[HISS] Ba2Pt3Zn6 (P-62m), (10-10) surface, 13.5 Å thick layer: electronic DOS in a window of about ±0.2 eV centered on the Fermi energy = 0.342 states/eV per atom
[LDA] Zr3ZnIn2 (P4/mmm), (110) surface, 8.7 Å thick layer: electronic DOS in a window of about ±0.2 eV centered on the Fermi energy = 1.008 states/eV per atom
[HSE06] HfPd5In4 (P4/mmm), (110) surface, 9.4 Å thick layer (remark: doubtful): electronic DOS in a window of about ±0.2 eV centered on the Fermi energy = 0.302 states/eV per atom
[HSE06] Y5Ir4In (P4/mmm), (110) surface, 9.4 Å thick layer (remark: doubtful): electronic DOS in a window of about ±0.2 eV centered on the Fermi energy = 0.489 states/eV per atom
[r2SCAN+D3(BJ)] Mo2ReS4Se2 (Cm): electronic DOS in a window of about ±0.2 eV centered on the Fermi energy = 0.586 states/eV per atom
[PBEsol] Mo4C3 (R3m), (11-20) surface, 7.5 Å thick layer: electronic DOS in a window of about ±0.2 eV centered on the Fermi energy = 0.577 states/eV per atom
[HISS] TiRhPtZn (I-4m2), (100) surface, 6.0 Å thick layer: electronic DOS in a window of about ±0.2 eV centered on the Fermi energy = 0.547 states/eV per atom
[r²SCAN] Co3PtNi2 (C2/m): electronic DOS in a window of about ±0.2 eV centered on the Fermi energy = 0.964 states/eV per atom, spin polarisation in the vicinity of the Fermi level = -69.26 %, largest local magnetic moment (spin contribution) = 2.038 μB
[r²SCAN] NdRu2Ge2 (I4/mmm), (100) surface, 8.4 Å thick layer: electronic DOS in a window of about ±0.2 eV centered on the Fermi energy = 0.835 states/eV per atom
[vdW-DF3-opt2] Ta3CSe3 (R-3), 2D sheet, number of layers: 1 (remark: doubtful: the average over energy may be far from the value at the Fermi level itself, and can even change the other way): electronic DOS in a window of about ±0.2 eV centered on the Fermi energy = 0.351 states/eV per atom
[HSE06] Sc5SiTe4 (I4/m), (100) surface, 13.6 Å thick layer: electronic DOS in a window of about ±0.2 eV centered on the Fermi energy = 0.501 states/eV per atom
[rMS-RPBEl] SrWGaO5 (C2/c), (110) surface, 10.3 Å film: electronic DOS in a window of about ±0.2 eV centered on the Fermi energy = 0.276 states/eV per atom
[HISS] AuSn2Sb (R-3m): electronic DOS in a window of about ±0.2 eV centered on the Fermi energy = 0.336 states/eV per atom, ⟨vF⟩ = 12.02 10⁵ m/s
[LDA] Mg5Zr4 (I4/mmm), (100) surface, 9.8 Å thick layer (remark: doubtful): electronic DOS in a window of about ±0.2 eV centered on the Fermi energy = 0.775 states/eV per atom
[r²SCAN] ScPd6Ga2 (C2/m), (100) surface, 7.6 Å film: electronic DOS in a window of about ±0.2 eV centered on the Fermi energy = 0.485 states/eV per atom
[r2SCAN+rVV10] Ti4NiGaN2 (P-6m2), (11-20) surface, 7.4 Å film: electronic DOS in a window of about ±0.2 eV centered on the Fermi energy = 0.664 states/eV per atom
[r²SCAN] Y5CuIn4 (P4/mmm): electronic DOS in a window of about ±0.2 eV centered on the Fermi energy = 0.614 states/eV per atom
[optPBE-vdW] RhCu4Al5 (P4/m), (101) surface, 10.9 Å film: electronic DOS in a window of about ±0.2 eV centered on the Fermi energy = 0.321 states/eV per atom
[r²SCAN] SrLa2 (P-3m1), (10-10) surface, 6.6 Å thick layer: electronic DOS in a window of about ±0.2 eV centered on the Fermi energy = 1.504 states/eV per atom
[TM] Co2AgCu (R3m): electronic DOS in a window of about ±0.2 eV centered on the Fermi energy = 0.551 states/eV per atom, ⟨vF⟩ = 5.008 10⁵ m/s, spin polarisation in the vicinity of the Fermi level = -46.29 %, largest local magnetic moment (spin contribution) = 1.758 μB
[r2SCAN+SOC] La4Ag3Sn (I4/mmm), (100) surface, 13.5 Å thick layer: electronic DOS in a window of about ±0.2 eV centered on the Fermi energy = 1.012 states/eV per atom
[r2SCAN+D3(BJ)-ATM] Ca2AlF8 (C2/m), (100) surface, 4.4 Å film (remark: doubtful: the average over energy may be far from the value at the Fermi level itself, and can even change the other way): electronic DOS in a window of about ±0.2 eV centered on the Fermi energy = 0.533 states/eV per atom
[vdW-DF-cx] Ti3Ru2 (P4/mmm), (110) surface, 8.6 Å thick layer: electronic DOS in a window of about ±0.2 eV centered on the Fermi energy = 0.774 states/eV per atom
[PBEsol+SOC] Fe7Ir (I4/mmm), (100) surface, 4.0 Å thick layer: electronic DOS in a window of about ±0.2 eV centered on the Fermi energy = 1.301 states/eV per atom, largest local magnetic moment (spin contribution) = 2.815 μB, largest single-atom μ_orb (magnitude) = 0.075 μB
[r²SCAN] Ti2Co3Al (Cmmm): electronic DOS in a window of about ±0.2 eV centered on the Fermi energy = 0.327 states/eV per atom, spin polarisation in the vicinity of the Fermi level = 93.11 %, largest local magnetic moment (spin contribution) = 1.161 μB
[PBEsol] CrSi (P4/nmm), (110) surface, 10.6 Å thick layer: electronic DOS in a window of about ±0.2 eV centered on the Fermi energy = 0.586 states/eV per atom
[vdW-DF3-opt1] ZrCoBC (P4/nmm), (100) surface, 5.0 Å thick layer: electronic DOS in a window of about ±0.2 eV centered on the Fermi energy = 0.715 states/eV per atom
[rVV10] IrRh2Zn (I-4m2): electronic DOS in a window of about ±0.2 eV centered on the Fermi energy = 0.691 states/eV per atom, ⟨vF⟩ = 3.535 10⁵ m/s
[LDA] Ag7Al3 (Pmm2) (remark: doubtful): electronic DOS in a window of about ±0.2 eV centered on the Fermi energy = 0.279 states/eV per atom
[HSE06] AgAuSn (F-43m), (110) surface, 11.3 Å film (remark: doubtful): electronic DOS in a window of about ±0.2 eV centered on the Fermi energy = 0.411 states/eV per atom
[r2SCAN+rVV10] TaCo (P6_3/mmc), (10-10) surface, 12.9 Å thick layer: electronic DOS in a window of about ±0.2 eV centered on the Fermi energy = 1.198 states/eV per atom
[PBEsol] Ni5Cu4 (I4/mmm): electronic DOS in a window of about ±0.2 eV centered on the Fermi energy = 1.324 states/eV per atom, spin polarisation in the vicinity of the Fermi level = -20.46 %, GH = 80.20 GPa, E_VRH = 212.4 GPa, c11 = 340.3 GPa, c12 = 96.21 GPa